Computed values

compound, symmetry, experimental value, method, result
GaAl2BN4, I-42m, -, PET-MAD-S 1.6 (machine-learned potential), arithmetic mean of the Voigt and Reuss shear moduli 150.7 GPa; Young's modulus (Voigt–Reuss–Hill average) 369.2 GPa; elastic stiffness c11 351.2 GPa; elastic stiffness c12 156.3 GPa; elastic stiffness c13 162.9 GPa; elastic stiffness c33 347.6 GPa
TiPt5P, P4/mmm, -, MACE-MPA-0 (machine-learned potential), arithmetic mean of the Voigt and Reuss shear moduli 63.00 GPa; Young's modulus (Voigt–Reuss–Hill average) 171.4 GPa; elastic stiffness c11 284.5 GPa; elastic stiffness c12 191.4 GPa; elastic stiffness c13 146.5 GPa; elastic stiffness c33 305.8 GPa
Nb2PtAu, I4/mmm, -, PET-OMat-S (machine-learned potential), arithmetic mean of the Voigt and Reuss shear moduli 81.88 GPa; Young's modulus (Voigt–Reuss–Hill average) 215.5 GPa; elastic stiffness c11 250.4 GPa; elastic stiffness c12 161.4 GPa; elastic stiffness c13 159.5 GPa; elastic stiffness c33 299.6 GPa
Ca5Mg, P4/mmm, -, PET-OMat-S (machine-learned potential), arithmetic mean of the Voigt and Reuss shear moduli 9.11 GPa; Young's modulus (Voigt–Reuss–Hill average) 23.44 GPa; elastic stiffness c11 30.95 GPa; elastic stiffness c12 8.56 GPa; elastic stiffness c13 16.17 GPa; elastic stiffness c33 21.25 GPa
ordered PbSe0.2Te0.8, C2/m, -, PBEsol, "arithmetic mean of the Voigt and Reuss shear moduli 27.42 GPa; Young's modulus (Voigt–Reuss–Hill average) 68.69 GPa; ν (Hill average) 0.253; speed of sound (longitudinal, polycrystalline) 3.150 km s⁻¹; speed of sound (shear waves, polycrystal) 1.813 km s⁻¹"
CsTlBa2Br6, R3, -, PET-OMat-S (machine-learned potential), arithmetic mean of the Voigt and Reuss shear moduli 4.63 GPa; Young's modulus (Voigt–Reuss–Hill average) 12.51 GPa; elastic stiffness c11 21.07 GPa; elastic stiffness c12 12.48 GPa; elastic stiffness c13 11.34 GPa; elastic stiffness c33 15.69 GPa
Cd2Zn3Se3TeS, Cm, -, PBEsol, "arithmetic mean of the Voigt and Reuss shear moduli 22.20 GPa; Young's modulus (Voigt–Reuss–Hill average) 58.95 GPa; ν (Hill average) 0.328; speed of sound (longitudinal, polycrystalline) 3.977 km s⁻¹; speed of sound (shear waves, polycrystal) 2.013 km s⁻¹"
PtNi2Si, I4/mcm, -, MACE-MPA-0 (machine-learned potential), arithmetic mean of the Voigt and Reuss shear moduli 78.19 GPa; Young's modulus (Voigt–Reuss–Hill average) 208.0 GPa; elastic stiffness c11 319.6 GPa; elastic stiffness c12 128.6 GPa; elastic stiffness c13 150.3 GPa; elastic stiffness c33 344.7 GPa
RbLaSe2, R-3m, -, PET-OMAD-S (machine-learned potential), arithmetic mean of the Voigt and Reuss shear moduli 17.21 GPa; Young's modulus (Voigt–Reuss–Hill average) 44.17 GPa; elastic stiffness c11 57.71 GPa; elastic stiffness c12 23.17 GPa; elastic stiffness c13 20.95 GPa; elastic stiffness c33 60.31 GPa
Mg4NbPN6, Cm, -, PET-OMAD-S (machine-learned potential), "arithmetic mean of the Voigt and Reuss shear moduli 64.46 GPa; Young's modulus (Voigt–Reuss–Hill average) 167.2 GPa; ν (Hill average) 0.297; speed of sound (longitudinal, polycrystalline) 7.982 km s⁻¹; speed of sound (shear waves, polycrystal) 4.290 km s⁻¹; Debye temperature from elastic constants 622.0 K"
LiCuGa2Se2S2, C2, -, PET-OMat-S (machine-learned potential), "arithmetic mean of the Voigt and Reuss shear moduli 27.24 GPa; Young's modulus (Voigt–Reuss–Hill average) 69.98 GPa; maximum phonon frequency at Γ (simulation cell) 408.0 1/cm; formation energy referenced to the I-42m phases of LiCuGa2Se4 and LiCuGa2S4 3.371 meV/atom; ν (Hill average) 0.284; speed of sound (longitudinal, polycrystalline) 4.621 km s⁻¹"
ordered GaP0.25As0.5Sb0.25, R3m, -, GFN1-xTB (tight binding), arithmetic mean of the Voigt and Reuss shear moduli 23.58 GPa; Young's modulus (Voigt–Reuss–Hill average) 62.41 GPa; elastic stiffness c11 91.04 GPa; elastic stiffness c12 49.45 GPa; elastic stiffness c13 33.89 GPa; elastic stiffness c33 114.4 GPa
ordered RbNa0.5Li0.5ZnSe2, C222, -, PET-OMat-S (machine-learned potential), "arithmetic mean of the Voigt and Reuss shear moduli 11.80 GPa; Young's modulus (Voigt–Reuss–Hill average) 30.20 GPa; ν (Hill average) 0.280; speed of sound (longitudinal, polycrystalline) 3.095 km s⁻¹; speed of sound (shear waves, polycrystal) 1.711 km s⁻¹; Debye temperature from elastic constants 189.9 K"
Ag5In, P-62m, -, MACE-MPA-0 (machine-learned potential), arithmetic mean of the Voigt and Reuss shear moduli 22.34 GPa; Young's modulus (Voigt–Reuss–Hill average) 60.58 GPa; elastic stiffness c11 100.8 GPa; elastic stiffness c12 62.55 GPa; elastic stiffness c13 47.60 GPa; elastic stiffness c33 114.0 GPa
pyrite-type SnO2, -, "SnO2 (P42/mnm): shear modulus = 101.7 GPa, Young's modulus = 233 GPa", r2SCAN, arithmetic mean of the Voigt and Reuss shear moduli 117.8 GPa; Young's modulus (Voigt–Reuss–Hill average) 301.7 GPa; elastic stiffness c11 377.2 GPa; elastic stiffness c12 155.6 GPa; elastic stiffness c44 122.7 GPa
W3Si4, I4/mmm, -, PET-OMat-S (machine-learned potential), arithmetic mean of the Voigt and Reuss shear moduli 154.7 GPa; Young's modulus (Voigt–Reuss–Hill average) 376.4 GPa; elastic stiffness c11 343.0 GPa; elastic stiffness c12 168.9 GPa; elastic stiffness c13 137.0 GPa; elastic stiffness c33 428.0 GPa
Ca2MgAl2Se6, P1, -, PBEsol, "arithmetic mean of the Voigt and Reuss shear moduli 10.29 GPa; Young's modulus (Voigt–Reuss–Hill average) 27.23 GPa; maximum phonon frequency at Γ (simulation cell) 391.0 1/cm; ν (Hill average) 0.324; speed of sound (longitudinal, polycrystalline) 3.470 km s⁻¹; speed of sound (shear waves, polycrystal) 1.772 km s⁻¹"
SrTa2Pt2, I4/mmm, -, PET-OMat-S (machine-learned potential), arithmetic mean of the Voigt and Reuss shear moduli 40.83 GPa; Young's modulus (Voigt–Reuss–Hill average) 107.7 GPa; elastic stiffness c11 163.8 GPa; elastic stiffness c12 60.55 GPa; elastic stiffness c13 79.05 GPa; elastic stiffness c33 127.6 GPa
Mg2ZnN2, C2/m, -, PBEsol, "arithmetic mean of the Voigt and Reuss shear moduli 41.99 GPa; Young's modulus (Voigt–Reuss–Hill average) 109.4 GPa; ν (Hill average) 0.303; speed of sound (longitudinal, polycrystalline) 6.448 km s⁻¹; speed of sound (shear waves, polycrystal) 3.427 km s⁻¹"
CdZn4Te5, R3m, -, Stillinger-Weber (force field), arithmetic mean of the Voigt and Reuss shear moduli 20.41 GPa; Young's modulus (Voigt–Reuss–Hill average) 53.93 GPa; elastic stiffness c11 82.66 GPa; elastic stiffness c12 38.21 GPa; elastic stiffness c13 33.39 GPa; elastic stiffness c33 77.48 GPa
Mg2CuInSe4, Cm, -, PBEsol, "arithmetic mean of the Voigt and Reuss shear moduli 16.64 GPa; Young's modulus (Voigt–Reuss–Hill average) 45.16 GPa; ν (Hill average) 0.357; speed of sound (longitudinal, polycrystalline) 4.082 km s⁻¹; speed of sound (shear waves, polycrystal) 1.925 km s⁻¹; Debye temperature from elastic constants 220.3 K"
AuPd5As, P4/mmm, -, SevenNet-0 (machine-learned potential), arithmetic mean of the Voigt and Reuss shear moduli 32.54 GPa; Young's modulus (Voigt–Reuss–Hill average) 90.60 GPa; elastic stiffness c11 177.5 GPa; elastic stiffness c12 114.5 GPa; elastic stiffness c13 125.2 GPa; elastic stiffness c33 175.2 GPa
ordered RhNiAs0.5P0.5, P4mm, -, PET-OMat-S (machine-learned potential), arithmetic mean of the Voigt and Reuss shear moduli 73.91 GPa; Young's modulus (Voigt–Reuss–Hill average) 198.2 GPa; elastic stiffness c11 270.6 GPa; elastic stiffness c12 165.2 GPa; elastic stiffness c13 157.8 GPa; elastic stiffness c33 383.6 GPa
Ag2ScBO4, I-4, -, SevenNet-0 (machine-learned potential), arithmetic mean of the Voigt and Reuss shear moduli 16.53 GPa; Young's modulus (Voigt–Reuss–Hill average) 47.50 GPa; elastic stiffness c11 157.4 GPa; elastic stiffness c12 109.0 GPa; elastic stiffness c13 112.6 GPa; elastic stiffness c33 147.5 GPa
SrAl2S4, I422, -, PBEsol, arithmetic mean of the Voigt and Reuss shear moduli 24.99 GPa; Young's modulus (Voigt–Reuss–Hill average) 62.04 GPa; elastic stiffness c11 61.65 GPa; elastic stiffness c12 22.24 GPa; elastic stiffness c13 20.11 GPa
Lu3TeS2, P-3m1, -, PET-OMat-S (machine-learned potential), arithmetic mean of the Voigt and Reuss shear moduli 33.12 GPa; Young's modulus (Voigt–Reuss–Hill average) 87.92 GPa; elastic stiffness c11 126.1 GPa; elastic stiffness c12 49.89 GPa; elastic stiffness c13 74.14 GPa; elastic stiffness c33 115.8 GPa
AgBC4P4, P-43m, -, PBEsol, arithmetic mean of the Voigt and Reuss shear moduli 0.94 GPa; Young's modulus (Voigt–Reuss–Hill average) 2.78 GPa; elastic stiffness c11 34.19 GPa; elastic stiffness c12 33.36 GPa; elastic stiffness c44 1.60 GPa; maximum phonon frequency at Γ (simulation cell) 1482 1/cm
MoNbV4, F-43m, -, PET-OMat-S (machine-learned potential), arithmetic mean of the Voigt and Reuss shear moduli 68.61 GPa; Young's modulus (Voigt–Reuss–Hill average) 184.2 GPa; elastic stiffness c11 281.9 GPa; elastic stiffness c12 150.7 GPa; elastic stiffness c44 70.69 GPa; ν (Hill average) 0.342
Sc3H2FBr3I3, Cm, -, rVV10, arithmetic mean of the Voigt and Reuss shear moduli 15.68 GPa; Young's modulus (Voigt–Reuss–Hill average) 40.69 GPa; maximum phonon frequency at Γ (simulation cell) 927.2 1/cm; formation energy referenced to the R3m phases of ScHBrI and ScFBrI -1.269 meV/atom; ν (Hill average) 0.297
Zr2Ge, I4/mcm, -, PET-MAD-S 1.6 (machine-learned potential), arithmetic mean of the Voigt and Reuss shear moduli 66.11 GPa; Young's modulus (Voigt–Reuss–Hill average) 165.9 GPa; elastic stiffness c11 191.1 GPa; elastic stiffness c12 84.20 GPa; elastic stiffness c13 66.95 GPa; elastic stiffness c33 198.7 GPa
Cs3F2Cl, P-3m1, -, PBEsol, arithmetic mean of the Voigt and Reuss shear moduli 9.10 GPa; Young's modulus (Voigt–Reuss–Hill average) 23.89 GPa; elastic stiffness c11 31.03 GPa; elastic stiffness c12 14.32 GPa; elastic stiffness c13 17.20 GPa
In2Ga4P3Sb3, P3m1, -, PBEsol, arithmetic mean of the Voigt and Reuss shear moduli 32.28 GPa; Young's modulus (Voigt–Reuss–Hill average) 81.99 GPa; elastic stiffness c11 107.7 GPa; elastic stiffness c12 39.72 GPa; elastic stiffness c13 30.03 GPa; elastic stiffness c33 120.0 GPa